Calculated properties

rev-vdW-DF2 gives the reaction Ru(acac)* + O* → Ru(CH3C(O)CHC(CH2)O)* + OH* on Ru(10-15) (acac: acetylacetonate) (remark: this method puts whole depositions too far uphill) an energy change of the surface reaction, each species adsorbed on its own of -0.32 eV.

rev-vdW-DF2 gives the elementary step c-[SiSiSi]* → SiSiSi* on Mo(321) (remark: not checked against measurements; an adsorbate's atoms are at most weakly bonded to each other) an energy change of the surface reaction, each species adsorbed on its own of -1.52 eV.